Computed values

crystal & symmetry & case & theory & remark & result \\
\hline
SnZrF6 & - & atomically thin sheet, -1% biaxial strain in its plane & DFT-PBE & - & ΔE vs. the undeformed cell 1.730 meV atom⁻¹; mean normal membrane stress (tension positive) -0.651 N/m \\
willemite-II silicon nitride & - & +1.5% uniaxial strain along [001] & DFT-PBE & - & ΔE vs. the undeformed cell 1.646 meV atom⁻¹; uniaxial stress (+ tensile, − compressive) 3.633 GPa \\
AlB2-type molybdenum diboride & - & -3% biaxial strain in the (0001) plane & PET-OMAD-S (machine-learned potential) & - & ΔE vs. the undeformed cell 20.25 meV atom⁻¹; average in-plane normal stress (+ tensile, − compressive) -13.78 GPa \\
MoSeTe & R3m & +2% biaxial strain in the (0001) plane, other dimensions held & PBE+D3(BJ) & - & ΔE vs. the undeformed cell 9.638 meV atom⁻¹; average in-plane normal stress (+ tensile, − compressive) 3.605 GPa \\
ordered CaMg1.75Zn0.25 & Amm2 & +1% biaxial strain in the (001) plane & DFT (LDA) & doubtful & ΔE vs. the undeformed cell 1.491 meV atom⁻¹ \\
SnGeHf2O6 & - & atomically thin sheet, +1.5% biaxial strain in its plane & DFT-PBEsol & doubtful: two programs disagree under PBEsol & ΔE vs. the undeformed cell 4.469 meV atom⁻¹ \\
Li8HfO6 & R-3 & +3% uniaxial strain along [0001], other dimensions held & MACE-MPA-0 (machine-learned potential) & - & ΔE vs. the undeformed cell 4.549 meV atom⁻¹; uniaxial stress (+ tensile, − compressive) 5.132 GPa \\
CuCo7 & P4/mmm & -0.5% biaxial strain in the (001) plane & MACE-MPA-0 (machine-learned potential) & - & ΔE vs. the undeformed cell 0.419 meV atom⁻¹; average in-plane normal stress (+ tensile, − compressive) -1.234 GPa \\